Simulation summary

## gas-phase reaction ZnCl(acac) → ZnCl + acac, acac: acetylacetonato
a collision-limit estimate on ωB97M(2)//PBE0-D3(BJ) results
remark: not checked against measurements
log10 of an upper bound on the high-pressure rate constant in s⁻¹ (200 °C): -25.6
log10 of an upper bound on the high-pressure rate constant in s⁻¹ (300 °C): -17.7
log10 of an upper bound on the high-pressure rate constant in s⁻¹ (400 °C): -12.1

## P21/c ZrO2 with 12.5% of the cations replaced by Er, charge-balanced by O vacancies at 3.12% site concentration, zero external stress, random alloy modelled by one Zr28Er4O62 SQS
r²SCAN+rVV10 results
mean Born effective charge of Er: 3.91 e
mean Born effective charge of Zr: 5.23 e
mean Born effective charge of O: -2.61 e

## reaction BClBr(g) → BCl(g) + Br(g)
ωB97M-V//ωB97X-D3(BJ) results
remark: not checked against measurements
bond dissociation energy at 0 K: 2.52 eV

## m-O2Zr, hydrogen–aluminum complex (H_i–Al_Zr), charge -2, atom: O with 1 Al at 1.87 Å and 3 Zr at 2.19 to 2.31 Å, 1.9 Å from the defect
PBEsol ΔSCF on r²SCAN geometries results
remark: such values missed their lab check
core-level O 1s binding-energy shift (relative to the same site in the perfect crystal): -0.68 eV
core-level O 1s binding-energy shift (relative to the mean over O's sites in the perfect crystal): -0.46 eV

## diamond (C), hydrogen–vacancy complex (H_i–Vac_C), charge -2, spin 1/2, about Cs symmetry, nucleus: C with 4 C at 1.48 to 1.55 Å, 1.48 Å from the atom with the most spin, mean of 2 alike, the lower in isotropic coupling's size of 2 such
HSE06 hybrid DFT results
principal ¹³C hyperfine value (smallest in size): -12.8 MHz
principal ¹³C hyperfine value (middle in size): -15.2 MHz
principal ¹³C hyperfine value (largest in size): -15.6 MHz
core-polarization part of the isotropic ¹³C hyperfine coupling: 1.79 MHz

## gas-phase reaction Al(CH3CH(CH2)CH3)2F → Al(CH3CH(CH2)CH3)2 + F
a collision-limit estimate on r²SCAN-D4//PBE0-D3(BJ) with Lindemann falloff results
remark: not checked against measurements
log10 of an upper bound on the rate constant in s⁻¹ (300 °C, in 100 Pa of N2): -42.2

## otherwise clean Si(001)-2×1 with rebonded SB steps, reaction CH3* + H* → CH4(g) (recombinative desorption) at two neighbouring rebonded atoms at a step's foot (Si-CH3 and Si-H), 4.73 nm² cell
transition-state theory on r²SCAN+rVV10 results
remark: this method missed its lab check on barriers; a structure isn't fully relaxed; its electronic state is in doubt; the steps were kept buckled, though a level form with spins is lower in some methods
log10 of the rate constant of crossing the barrier in s⁻¹ (400 °C): -7.5
log10 of the rate constant of crossing the barrier in s⁻¹ (600 °C): -2.7
log10 of the rate constant of crossing the barrier in s⁻¹ (800 °C): 0.3
log10 of the rate constant of crossing the barrier in s⁻¹ (1000 °C): 2.4

## Hacac adsorbed on Al/Co-terminated CoAl(110), Hacac: acetylacetone (enol)
rev-vdW-DF2 results
remark: this method missed its lab check on binding energies
harmonic free energy of adsorption at 10 Pa (200 °C): -0.01 eV
harmonic free energy of adsorption at 10 Pa (300 °C): 0.31 eV
harmonic free energy of adsorption at 10 Pa (400 °C): 0.62 eV

## near-interfacial C DB (three back bonds to Si) with added H in model 3 of a stack of SiO2 on {0001}-oriented 4H-SiC, interface 2 (SiO2 on the carbon face, (000-1), of 4H-SiC), 0.9 Å into the 4H-SiC
HSE06 hybrid DFT results
remark: one site in one model; a lower structure may be missing; this method missed its lab check
binding energy (positive if bound) relative to a free H atom (charge 0 before and after): 4.37 eV
binding energy (positive if bound) relative to a free H atom (Fermi level at the VBM of 4H-SiC): 4.37 eV
binding energy (positive if bound) relative to a free H atom (Fermi level at mid-gap of 4H-SiC): 4.37 eV
binding energy (positive if bound) relative to a free H atom (Fermi level at the CBM of 4H-SiC): 3.03 eV

## intermediate of the gas-phase ligand exchange Mo(CH2CHCH2)Cp(CO)2 + BH3 → MoHCp(CO)2 + BH2CH2CHCH2, singlet state, old and new bonds both present
r²SCAN-D4//ωB97X-D3(BJ) results
remark: not checked against measurements
enthalpy at 298 K relative to the separated reactants: -59.7 kJ/mol

## δ-ZnCl2(100), reaction Zn(CO)2* + 2 Cl* → Zn vacancy + ZnCl2(CO)2(g) at a top Zn atom (originally bonded to 4 Cl), 1.82 nm² cell
ωB97M-V//r²SCAN+rVV10 results
remark: not checked against measurements; a state may be metastable
desorption energy of the etch product: 1.96 eV

## α-AlF3(11-20), ligand transfer F* + TiCl4 → Cl* + TiFCl3, which hands Cl to a top Al atom (originally bonded to 5 F), 1.39 nm² cell
r²SCAN+rVV10 results
remark: not checked against measurements
reaction energy (from the separated reactants to the separated products): 0.06 eV
reaction energy (from the separated reactants to the adsorbed products, before desorption): -1.67 eV
desorption energy of the gaseous product: 1.73 eV

## cubic Al3Sc [#221], sulfur interstitial (S_i), p(H2S) = p(H2) = 1 bar, assuming no compound formation
r2SCAN meta-GGA results
remark: not checked against measurements
log10 of the solubility in S atoms per host atom (100 °C): -32.3
log10 of the solubility in S atoms per host atom (400 °C): -18.7
log10 of the solubility in S atoms per host atom (800 °C): -12.2

## wurtzite AlN with Mg on 12.5% of the cation sites and Zr on 12.5% of the cation sites, with the dopants confined to every second basal plane, stress-free, Al36Mg6Zr6N48 cell
DFT-LDA results
remark: the same calculation in r2SCAN+rVV10 missed its lab check
optical permittivity perpendicular to c: 5.17
optical permittivity along c: 5.33

## a-InGaZnO4 (cooling rate 3 K/ps), O atom (bonded to 2 In and 1 Zn; 2.37 Å from the defect) at an O vacancy holding one H (charge +1; as H on metal; the missing O was bonded to 2 In, 1 Ga and 1 Zn; nearest metals Ga at 1.6 Å, Zn at 2.0 Å, In at 2.2 Å, In at 2.6 Å and Zn at 3.3 Å)
HSE06 on r²SCAN geometries results
remark: such values missed their lab check; a learned potential made the glass
quadrupole coupling C_Q of ¹⁷O: 6.76 MHz

## an isolated pair of neutral V and Ir atoms, lowest electronic state found, spin-unrestricted
scalar-relativistic r²SCAN results
expectation value of S² (0.7 Å apart): 2.04
expectation value of S² (0.8 Å apart): 2.03
expectation value of S² (0.9 Å apart): 2.03
expectation value of S² (1 Å apart): 2.04
expectation value of S² (1.1 Å apart): 2.04
expectation value of S² (1.2 Å apart): 2.02

## SiO adsorbed on W(110)
detailed balance with unit sticking on optB88-vdW//rev-vdW-DF2 results
remark: the same calculation in rev-vdW-DF2 missed its lab check on binding energies
log10 of the desorption rate constant in s⁻¹ (200 °C): -18.0
log10 of the desorption rate constant in s⁻¹ (300 °C): -12.0
log10 of the desorption rate constant in s⁻¹ (400 °C): -7.8

## bare, unpassivated (100) MgO, S atom (in SH; bonded to H, and to Mg of the surface; accepting an H bond from O) of reacted H2S (split into SH (on Mg) and H (on O)), at a coverage of 0.71/nm²
r²SCAN ΔSCF on r²SCAN+rVV10 geometries results
remark: not checked against measurements; other products may be lower
core-level S 2p3/2 binding-energy shift (relative to S bonded to 2 H in gaseous H2S): -4.60 eV
initial-state part of the S 2p3/2 shift (relative to S bonded to 2 H in gaseous H2S): -2.62 eV
final-state (screening) part of the S 2p3/2 shift (relative to S bonded to 2 H in gaseous H2S): -1.98 eV

## a 2-atom Rh cluster on monolayer 1T-HfS2, lowest form found, including any reaction with the surface
r²SCAN+rVV10 results
remark: it reacts with the surface, and a lower structure may well be missing
shortest Rh-Rh distance within the cluster: 2.65 Å
shortest distance to a surface S atom: 2.25 Å
net Bader charge on the cluster: -0.23 e
net Hirshfeld spin moment on the cluster: 0.0 μB
adhesion energy against the free cluster frozen in this shape (positive if bound): 7.73 eV

## a-Al2O3 with an OH site density of 7.2 sites/nm², reaction C3H9Si* + H2O → C3H10OSi + H* at a full inhibitor layer of (dimethylamino)trimethylsilane (bound by SiMe3(NMe2) + H* → SiC3H9* + C2H7N; 2.7 per nm²), lateral cell area 1.11 nm², under 10 Pa of gas
transition-state theory on optB88-vdW//r²SCAN+rVV10 results
remark: r2SCAN+rVV10 missed its lab check on layers' densities and losses; a higher saddle may lie on the way; a lower path may exist; one patch of a glass that a learned potential made; the slab has a lower form; with estimated vibrations
log10 of the rate constant of the reaction from the adsorbed state in s⁻¹ (250 °C): -3.4

## bare copper(111), reaction MoO2Cl2 → MoO2Cl* + Cl* at a full inhibitor layer of acetylacetone (enol) (bound by Hacac → C5H7O2* + ½ H2; 2.7 per nm²), lateral cell area 1.48 nm², under 10 Pa of gas
transition-state theory on rev-vdW-DF2//r²SCAN+rVV10 results
remark: not checked against measurements; from a constrained structure, not a true saddle; the adsorbed precursor is ionized, so this holds only at about one per cell; the inhibitors move aside, over an unknown barrier; the top may be a constrained point on the way into the layer; with estimated vibrations
Arrhenius activation energy of the reaction from the adsorbed state (400 °C): 0.18 eV
log10 of the rate constant of the reaction from the adsorbed state in s⁻¹ (400 °C): 10.8
log10 of the forward rate per site in s⁻¹, ignoring the reverse reaction (400 °C): 1.7

## aqueous conversion of [Mn(OH)2(H2O)4]⁺ (octahedral, quintet) to [Mn(OH)2(H2O)3]⁺ (square pyramidal, quintet), equation balanced using liquid H2O
r²SCAN-D4/SMD//B3LYP-D4 with no outer waters results
remark: not checked against measurements
standard Gibbs energy change at 25 °C: 5.8 kJ/mol

## hexagonal Cu3Mg2Si [#194], after r2SCAN structural relaxation
r²SCAN + Boltzmann transport with a constant mean free path results
remark: this method missed its lab check; so anisotropic that a polycrystal's value can lie far from the mean
apparent carrier density from the size of the mean Hall coefficient at 295 K: 4.50 ×10²² cm⁻³
Hall mobility at 295 K per nm of mean free path: 0.947 cm²/(V s)

## InAs (F-43m) with S on 3.7% of the As sites (6.6×10²⁰ cm⁻³), periodic array of neutral dopants, at the undoped r2SCAN+rVV10 lattice, no spin-orbit coupling
r2SCAN meta-GGA results
remark: the same calculation in HSE06 missed its lab check; the sampled k-points may miss some valleys
rise of the absorption edge (undoped host with as many electrons in jellium): 1.438 eV
optical effective mass (undoped host with as many electrons in jellium): 0.238 m_e
unscreened plasma energy (undoped host with as many electrons in jellium): 1.95 eV

## CuCl adspecies on the Al termination of CuAl2(001) (theta phase)
rev-vdW-DF2 results
remark: this method missed its lab check on binding energies; some starts fell apart, so it may be short-lived
harmonic free energy of adsorption at 10 Pa (200 °C): -2.13 eV
harmonic free energy of adsorption at 10 Pa (300 °C): -1.89 eV
harmonic free energy of adsorption at 10 Pa (400 °C): -1.65 eV

## decomposition of SiHI* into SiI* and H* over Si/Ti-terminated TiSi2(131) in the C54 phase (lattice constants ordered a < b < c)
r²SCAN+rVV10//rev-vdW-DF2 results
remark: the same calculation in rev-vdW-DF2 missed its lab check; the top lies below the separated reactants or products
activation barrier from the adsorbed reactant: 0.42 eV

## Ta(CH3O)* dissociation to Ta* + CH3O* over Al-terminated Al3Ta(110)
harmonic transition-state theory on RPBE//rev-vdW-DF2 results
log10 of the forward rate constant in s⁻¹ (200 °C): -2.2
log10 of the forward rate constant in s⁻¹ (300 °C): 0.3
log10 of the forward rate constant in s⁻¹ (400 °C): 2.0
log10 of the backward rate constant in s⁻¹ (300 °C, per site at unit coverages): 8.8

## gas-phase reaction MoO2Br2 + cyclo[NHSiH2NHSiH2] → MoO2(cyclo[NSiH2NHSiH2])Br + HBr, second reactant: a molecular model of a silazane ring of two Si; surface modeled: silicon nitride
PW6B95-D3(BJ)//ωB97X-D3(BJ) results
remark: not checked against measurements; a structure keeps a stray imaginary mode
activation enthalpy at 298 K (from separated reactants, singlet path): 51.6 kJ/mol

## transition state of the gas-phase insertion Si(CH3)3(N(CH3)2) + SiF2 → CH3N(CH3)Si(CH3)2SiF2CH3, on the singlet surface
ωB97X-D3(BJ) results
magnitude of the imaginary frequency: 356 cm-1
total Hirshfeld charge on the first reactant's atoms: 0.16 e

## aqueous conversion of [Cu(HS)(H2O)4]⁺ (square pyramidal, doublet) to [Cu(HS)(H2O)5]⁺ (octahedral, doublet), balanced by liquid water; ligand, in any protonation state: sulfide
LC-ωPBE-D3(BJ)/SMD//B3LYP-D4 with no outer waters results
remark: not checked against measurements
standard Gibbs energy change at 25 °C: 7.1 kJ/mol

## gallium-doped wurtzite AlN (16.7% of cation sites), stress-free, single Al40Ga8N48 special quasirandom structure, collective polarization reversal through the hexagonal-BN-like intermediate
HSE06 on r²SCAN+rVV10 geometries results
computed band gap (at the transition state): 4.32 eV

## gaseous Mg(thd)2⁺, doublet, cation of: bis(2,2,6,6-tetramethyl-3,5-heptanedionato)magnesium
ωB97X-D3(BJ) results
zero-point energy: 15.461 eV